{"formula": "Nb2FeNiSn2", "sg": "I-42d, tetragonal", "xc": "hybrid DFT (HSE06)", "calculated electronic band gap [eV]": 0.6}
{"formula": "Ti3MoRu2", "sg": "P4/mmm", "case": "(110) surface, 8.7 Å film", "xc": "DFT (r2SCAN)", "average nearest-neighbor distance [Å]": 2.601, "slab thickness d between the centres of the outermost atoms [Å]": 6.693, "minimum atomic pair distance r_min [Å]": 2.540}
{"formula": "Fr2Tl3I5", "sg": "C2/m, monoclinic", "xc": "DFT (r2SCAN)", "formation enthalpy [eV per atom]": -1.2}
{"formula": "TaNbWMo", "sg": "F-43m, cubic", "case": "neutral W-on-Mo antisite defect, 32-atom cell, from the pure elements", "xc": "OFR2", "remark": "doubtful: it includes the strain energy of another functional's geometry", "formation energy [eV]": 0.2}